DFT results

formula & case & functional & remark & reaction energy for separately adsorbed reactants and products [eV] \\
\hline
the reaction AlI* → Al* + I* on Al-terminated D023-ZrAl3(110) & - & rev-vdW-DF2 & this method puts whole depositions too far uphill & -0.43 \\
reaction Rh(CH$_2$CHCH$_2$)$_3$* + H* → Rh(CH$_2$CHCH$_2$)$_2$* + CH$_3$CHCH$_2$* on the Rh(111) surface & - & r2SCAN+rVV10//rev-vdW-DF2 & this method puts whole depositions too far uphill; the slab's lower magnetic state isn't used & -1.71 \\
Langmuir–Hinshelwood step NH$_3$* + Cl* → NH$_2$* + HCl* on the (111) surface of Ir precovered with 7.8 Cl per nm² & supercell area of 1.03 nm² & optB88-vdW//rev-vdW-DF2 & not checked against measurements; the layer rearranges into a higher form than its reference, and a lower one may exist; the search may have missed a lower arrangement of the layer & 1.47 \\
the reaction Ni(CH2CHCH2)2* + H* → Ni(CH2CHCH2)* + CH3CHCH2* on Al-terminated NiAl(100) & - & r2SCAN+rVV10//rev-vdW-DF2 & this method puts whole depositions too far uphill & -0.76 \\
the reaction SiH2OC(CH3)(CHC(CH3)(O))* → acac* + SiH2* on Ru(10-11) & acac: acetylacetonate & rev-vdW-DF2 & not checked against measurements & -0.70 \\
surface reaction CH$_3$N(CH)CH$_3$* → N(CH$_3$)$_2$* + CH* on θ-phase CuAl$_2$(101) (Al/Cu termination) & - & RPBE//rev-vdW-DF2 & not checked against measurements & -0.52 \\